We ran r2SCAN on Al2Mn [P4/mmm] and found that its ρ is 3.67 g/cm^3, its ΔE vs. competing phases is 101 meV/atom, its cohesive energy Ec is 3.63 eV per atom and its DOS at EF is 0.58 per eV per atom.

We ran r²SCANh on ReIn15Se16S8 [P1] and found that its ρ is 4.21 g/cm^3 and its ΔE vs. competing phases is 130 meV/atom.

We ran r2SCAN on spinel magnesium orthogermanate and found that its ρ is 4.39 g/cm^3, its ΔE vs. competing phases is -18 meV/atom and its cohesive energy Ec is 5.23 eV per atom. As measured, it has a density of 4.389 g/cm³ (spinel, single crystal, 298 K).

When AlFe2 [C2/m] is calculated with r2SCAN, the ρ is 6.14 g/cm^3, the ΔE vs. competing phases is 45 meV/atom, the cohesive energy Ec is 4.49 eV per atom and the DOS at EF is 0.37 per eV per atom.